DFT-PBE gives TaNbN (space group P3m1, No. 156) a formation energy from the elements of -0.83 eV atom⁻¹. DFT-PBE gives FeAl (space group Pm-3m, No. 221) (+1.6% biaxial (001) strain at constant perpendicular cell length) a net spin moment of 0.36 μB per atom. rVV10 predicts that MnNiS2 (space group Fd-3m) (remark: doubtful) has a net spin moment of 0.74 μB per atom. WC predicts that tetragonal PbTiO3 has a calculated band gap of 1.69 eV.